DFT results

Formula & Symmetry & Method & Result \\
\hline
MgAg4Al2 & I4/mmm & DFT-r2SCAN & resistivity–mean free path product along the worst axis 15.3 ×10⁻¹⁶ Ω m² \\
orthorhombic Mg₅ZrPd₆ & Immm & DFT-r2SCAN & resistivity–mean free path product along the worst axis 15.8 ×10⁻¹⁶ Ω m² \\
Ba2Sr3Au2 & C2/m & DFT-r2SCAN & resistivity–mean free path product along the worst axis 38.0 ×10⁻¹⁶ Ω m²; current spin polarization 6 % \\
Pd2Au3Zn & P-1 & DFT-r2SCAN & resistivity–mean free path product along the worst axis 13.5 ×10⁻¹⁶ Ω m² \\
LaNb6Sn6 & Immm & DFT-r2SCAN & resistivity–mean free path product along the worst axis 40.2 ×10⁻¹⁶ Ω m² \\
monoclinic Mn₄CrTe₈ & C2/m & r2SCAN+rVV10 & resistivity–mean free path product along the worst axis 36.9 ×10⁻¹⁶ Ω m²; current spin polarization 84 % \\
HfMoGe & Pnma & DFT-r2SCAN & resistivity–mean free path product along the worst axis 28.5 ×10⁻¹⁶ Ω m² \\
rhombohedral Ba₆PtAgAu₂ & R3 & DFT-r2SCAN & resistivity–mean free path product along the worst axis 51.2 ×10⁻¹⁶ Ω m² \\